Computed values

compound; symmetry; case; functional; remark; result
beta-Ga2O3; -; Li_Ga-Li_i pair, charge 0, spin 1/2, on the Ga site with 4 O at a mean 1.84 Å, about C1 symmetry, nucleus: Li with 4 O at 1.79 to 2.10 Å, 1 Li at 2.24 Å and 1 Ga at 2.54 Å, part of the defect, 1.9 Å from the atom with the most spin; HSE06 hybrid DFT; a lower, rearranged state exists; "principal ⁷Li hyperfine value (smallest in size) -4.19 MHz; principal ⁷Li hyperfine value (middle in size) -4.73 MHz; principal ⁷Li hyperfine value (largest in size) 5.34 MHz"
parallel MgBr2-on-HfSe2 bilayer undergoing a sliding-induced stacking transition from AbC AbC to AbC BcA; -; stacking notation starts at the bottom, capitals mark anions, common in-plane lattice imposed on the layers; r2SCAN+rVV10; not checked against measurements; "sliding barrier (out of AbC AbC stacking) 15.88 meV per unit cell; sliding barrier per area (out of AbC AbC stacking) 1.287 meV/Å²; sliding barrier (out of AbC BcA stacking) 8.05 meV per unit cell; peak interlayer shear stress (out of AbC AbC stacking) 273 MPa"
clean Cu(100); -; "C atom (bonded to O and 2 C, and to Cu of the surface; C-O 1.32 Å, C-C 1.39 to 1.52 Å, C-surface Cu 2.28 Å) of intact adsorbed hexafluoroacetylacetone (enol), adsorbed at a surface density of 0.99 × 10¹⁴ per cm²"; r2SCAN ΔSCF on r2SCAN+rVV10 geometries; not checked against measurements; "core-level C 1s binding-energy shift (relative to C bonded to O and 2 C in gaseous Hhfac, 1.23, 1.43 and 1.54 Å from its heavy neighbours, after adding the adsorbate-free surface's work function) -4.15 eV; initial-state part of the C 1s shift (relative to C bonded to O and 2 C in gaseous Hhfac, 1.23, 1.43 and 1.54 Å from its heavy neighbours, after adding the adsorbate-free surface's work function) -0.91 eV; final-state (screening) part of the C 1s shift (relative to C bonded to O and 2 C in gaseous Hhfac, 1.23, 1.43 and 1.54 Å from its heavy neighbours, after adding the adsorbate-free surface's work function) -3.24 eV"
non-crystalline In–Ga–Zn oxide with [In]:[Ga]:[Zn] = 1:3:2; -; "O atom (of a hydroxyl; neighbours Zn at 2.08 Å (which has 4 O), Zn at 2.08 Å (4 O), In at 2.17 Å (6 O); H at 0.987 Å; 0.99 Å from the defect) at interstitial H (charge +1; as a hydroxyl; nearest metals Zn at 2.5 Å, Zn at 2.5 Å, In at 2.6 Å, In at 2.7 Å and In at 2.8 Å), 1 eV broadening, energies calibrated against the measured ZnO peak"; r2SCAN with a full core hole; "not checked against measurements; a learned potential made the glass"; "peak cross-section of the O K-edge absorption (1st of 2 peaks) 1.42 Mb; peak cross-section of the O K-edge absorption (2nd of 2 peaks) 1.26 Mb"
decomposition of surface-bound HCHO to surface-bound HCO and H on Ir(111) with 2.9 coadsorbed PF3 per nm²; -; surface cell area 1.03 nm²; rev-vdW-DF2; "this method missed its lab check on clean surfaces' barriers; any barrier to entering the layer is left out; the saddle is mainly another motion than the bond's breaking"; energy of the transition state relative to the gas-phase reactant -0.94 eV
reaction MoH2(EtCp)2* → MoH2(cyclo[C(CH2CH2)CHCHCHCH])(EtCp)* + H* on Mo(110) precovered with 9.1 NH per nm²; -; surface cell area 1.75 nm²; harmonic transition-state theory on RPBE//rev-vdW-DF2; "the layer has a lower arrangement that the search missed; the program warned about an electronic state; the layer rearranges into a higher form than its reference, and a lower one may exist; may be too fast, as any rise to the separated fragments isn't counted"; log10 of the reaction probability per collision from the gas (300 °C, if the layer doesn't block it) -26.8
a-InGaZnO (In:Ga:Zn = 10:1:1) with one O atom replaced by F; -; on O site, pre-defect bond distances 2.03 Å to Zn and 2.13/2.16/2.37 Å to In, E_C − E_F = 0, w.r.t. ½F2 and ½O2; DD-PBE0; "a learned potential made the glass; not checked against measurements; one site in one model; includes a lasting rearrangement of the glass"; formation energy (charge +1) -1.18 eV
amorphous-phase In2O3; -; "O atom (bonded to 4 In; 3.30 Å from the defect) at an O vacancy with one H 3.8 Å away (charge -1; as H on metal; the missing O was bonded to 3 In; the metals nearest to the vacant site are In at 1.8 Å, In at 1.9 Å, In at 2.2 Å, In at 3.5 Å and In at 3.5 Å)"; r2SCAN meta-GGA; "not checked against measurements; a learned potential made the glass; it may ionize in a larger cell; metals trap two of the electrons, and in HSE06 such forms are almost never as stable as charge +1; without the cell's charged background, about 0.2 eV higher per unit of positive charge; with the core hole its sign may differ"; "initial-state O 1s binding-energy shift (relative to its element's mean in the defect-free film) 0.30 eV; initial-state O 1s binding-energy shift (relative to the same atom without the defect) -0.15 eV"
rutile SnO2; P42/mnm; interstitial O, net spin 1 μB at charge +1 and 0 μB at charge 0; HSE06 + one-dimensional multiphonon theory; "the carrier changes its orbital on the way; from an extrapolated curve; other routes probably dominate; such values missed their lab check badly, and real capture can be far faster"; "direct multiphonon capture cross-section at 300 K (hole capture at charge 0) 1.1e-19 cm²; direct multiphonon capture cross-section at 150 K (hole capture at charge 0) 8.2e-20 cm²; direct multiphonon capture cross-section at 450 K (hole capture at charge 0) 1.3e-19 cm²; direct multiphonon capture coefficient at 300 K (hole capture at charge 0) 1.1e-12 cm³/s; activation energy of the capture cross-section near 300 K (hole capture at charge 0) 0.01 eV"
the gas-phase protolysis TaI5 + CH3SH → Ta(CH3S)I4 + HI; -; -; transition-state theory with Eckart tunneling on ωB97M-V//ωB97X-D3(BJ); this method missed its lab check on rates; "log10 of the rate constant in cm³ molecule⁻¹ s⁻¹ (100 °C, high-pressure limit) -18.1; log10 of the rate constant in cm³ molecule⁻¹ s⁻¹ (200 °C, high-pressure limit) -17.3; log10 of the rate constant in cm³ molecule⁻¹ s⁻¹ (300 °C, high-pressure limit) -16.8; log10 of the rate constant in cm³ molecule⁻¹ s⁻¹ (400 °C, high-pressure limit) -16.4"
amorphous ternary oxide containing indium and gallium in a mole ratio of 2 to 1; -; "In atom (bonded to 7 O; to 6 O without the defect; 3.98 Å from the defect) at interstitial H (charge -1; as H on metal; nearest metals In at 1.8 Å, Ga at 2.5 Å, Ga at 2.8 Å, Ga at 2.9 Å and Ga at 3.0 Å)"; r2SCAN meta-GGA; "such values missed their lab check, which had only other elements; a learned potential made the glass; usually not the lowest form at this charge; includes a lasting rearrangement of the glass"; "quadrupole coupling C_Q of ¹¹⁵In 225 MHz; field-gradient asymmetry η 0.40"
the reaction Cu(acac)2* → Cu(acac)* + acac* on Al-terminated θ-CuAl2(001) precovered with 2.7 CH3CH(CH2)CH3 per nm²; -; 1.83 nm² cell, acac: acetylacetonate; rev-vdW-DF2; "the surface itself rearranges; the layer rearranges into a higher form than its reference, and a lower one may exist; the search may have missed a lower arrangement of the layer"; zero-point correction to the forward barrier -0.01 eV